DFT results

According to r2SCAN+D3(BJ), Sb_S (site 3 of 4) in monoclinic ZrSn3S8 (space group C2/m, no. 12) (doped with 6.25% antimony) has a ⟨d⟩ from the doped site to its 3 NNs of 2.751 Å and a ΔV/V (per-atom volumes) of 6.077 %.

According to DFT-r2SCAN, Zr_Hf (site 1 of 6) in monoclinic Hf6CN3 (space group Pm, no. 6) (doped with 16.7% zirconium) (remark: doubtful) has a ⟨d⟩ from the doped site to its 3 NNs of 2.319 Å.

At the DFT-PBE level, Cd_Sb in rhombohedral Ag3SbSe3 (space group R3c, no. 161) (site fraction 1/4) shows a ⟨d⟩ from the doped site to its 3 NNs of 2.605 Å and a ΔV/V (per-atom volumes) of 1.410 %.

At the DFT-PBEsol level, Cl substituting for O (site 1 of 4) in Li2SrNb2O7 (space group Cmcm) (1 in 14) shows a ⟨d⟩ from the doped site to its 3 NNs of 2.480 Å and a ΔV/V (per-atom volumes) of 6.133 %.

At the PBE+D3(BJ) level, P_Se (site 1 of 2) in trigonal Ti2SSe2Te (space group P-3m1, no. 164) (doped with 25% phosphorus) shows a ⟨d⟩ from the doped site to its 3 NNs of 2.384 Å and a ΔV/V (per-atom volumes) of -3.182 %.